Crystal  System  Method  Remark  Defect transition level above the valence band of GaN for charge -2 → -3, without lattice relaxation after the transition [eV]  Ionic relaxation energy in charge state -3 after a vertical transition from charge state -2 [eV]  Defect transition level above the valence band of GaN for charge -3 → -2, without lattice relaxation after the transition [eV]  Ionic relaxation energy in charge state -2 after a vertical transition from charge state -3 [eV]  Mass-weighted distortion ΔQ (-2/-3) [amu^½ Å]
a Ga vacancy near the interface of pseudomorphic Al0.5Ga0.5N on GaN(0001)  6.2 Å into the GaN from interface 1, the Ga face, (0001), of GaN against Al0.5Ga0.5N, at a site bonded to 4 N  HSE06  one site in one model; this method missed its lab check  2.93  0.69  1.70  0.53  1.8